At the r²SCAN+rVV10 level, AuCs2I6Br [I4/mmm, No. 139] shows an electron occupation of the 5p subshell per cesium atom of 6.0, an occupied Cs 5p band centre relative to the VBM of -7.56 eV, an electron occupation of the 5d subshell per gold atom of 9.5, an occupied Au 5d band centre relative to the VBM of -4.13 eV, an electron occupation of the 5p subshell per iodine atom of 5.3 and an occupied I 5p band centre relative to the VBM of -1.34 eV. At the r²SCAN+U+rVV10 level, KPbCrCl6 [P312] shows a principal EFG component V_zz at the Cr site of 0.00 ×10²¹ V/m², a principal EFG component V_zz at the Cl site of 10.5 ×10²¹ V/m², a Cl quadrupolar asymmetry parameter η_Q of 0.76, an absolute value of the nuclear quadrupole coupling constant of chlorine of 20.7 MHz and a highest Cl NQR frequency of 11.3 MHz.